Simulation summary

PBEsol run on Cs1 Mg2 Na1 P2 (space group P4mm, tetragonal) finished: wavenumber of the lowest-lying optical phonon at the Brillouin zone centre (negative if imaginary) = 69.31 1/cm
HSE06 run on KTlPb2Br6 (space group R3), on the lattice of KTlSn2Br6 finished: wavenumber of the lowest-lying optical phonon at the Brillouin zone centre (negative if imaginary) = 26.23 1/cm
r2SCAN run on Na2 Ni1 O2 (space group R-3m, rhombohedral) finished: wavenumber of the lowest-lying optical phonon at the Brillouin zone centre (negative if imaginary) = 58.66 1/cm
PBEsol run on Ba2 Cl6 Rb1 Tl1 (space group R3, rhombohedral) finished: wavenumber of the lowest-lying optical phonon at the Brillouin zone centre (negative if imaginary) = 42.33 1/cm, average electronic part of the relative permittivity = 2.783, zero-frequency electronic refractive index (directional average) = 1.668, birefringence n_∥ − n_⊥ relative to the optic axis = -0.020